DFT results

Calculations on HfV2AlIn3 (space group Fmm2) with LAK (remark: doubtful: it includes the strain energy of another functional's geometry) yield a mixing energy relative to HfV2In4 and HfV2Al4 in the I4/mmm structure of 29.76 meV atom⁻¹.